Simulation summary

[Zn(C₅H₇NO₄)(H₂O)₃](aq), trigonal bipyramidal, singlet, ligand bound by 1 amine N and 1 carboxyl O; ligand, in any protonation state: L-glutamate / ωB97M-V/SMD//B3LYP-D4 with no outer waters / Wiberg bond order from Zn to the ligand's carboxyl O 0.13 / Wiberg bond order from Zn to the ligand's amine N 0.18 / lowest Wiberg bond order from Zn to water 0.10 / highest Wiberg bond order from Zn to water 0.15